DFT results

- low-density amorphous InGaZnO₄ (5.53 g/cm³), O atom (bonded to 1 In, 1 Ga and 1 Zn at 1.84 to 2.10 Å), defect-free, quenched sample 3: r2SCAN with semicore states (remark: such values missed their lab check; a learned potential made the glass) quadrupole coupling C_Q of ¹⁷O 5.57 MHz